Computed values

Compound & Case & Method & Remark & ¹¹⁵In quadrupolar coupling constant C_Q [MHz] & EFG tensor asymmetry \\
\hline
amorphous InGaZnO4 (cooled at 3 K/ps) & In atom (bonded to 6 O; 3.48 Å from the defect) at an O vacancy holding one H (charge -1; as H on metal; the missing O was bonded to 2 In and 1 Zn; nearest metals Zn at 1.4 Å, Ga at 1.5 Å, In at 2.4 Å, Zn at 2.9 Å and Zn at 3.5 Å) & DFT (r2SCAN) & such values missed their lab check, which had only other elements; a learned potential made the glass; metals trap two of the electrons, and in HSE06 such forms are almost never as stable as charge +1 & -127 & 0.52 \\